Calculated properties

rev-vdW-DF2 predicts that an ordered monolayer of the phosphonic acid C12H27O3P (R-PO(OH)2 → RPO3* + H2, R = dodecyl) on clean Co(0001) (grafting density 3.81 molecules/nm², 1 per simulation cell) (remark: not checked against measurements; uncertain by about 0.2 μB) has a change in the ferromagnetic slab's spin moment on coating of 0.2 μB per molecule.